IrSbTe (space group #29); HSE06 hybrid DFT; theoretical least direct gap 1.37 eV